Formula, Symmetry, Case, Theory, Work function [eV]
Ir-Rh-In compound Ir3RhIn4, I4/mmm, "(100) surface, 11.4 Å film", r2SCAN meta-GGA, 4.78